DFT results

| Crystal | Space group | Theory | Mean Sc-site bond distance (CN = 7) [Å] |
|---|---|---|---|
| ScNbO4 (scandium niobate) | P21, no. 4 | DFT-PBEsol | 2.150 |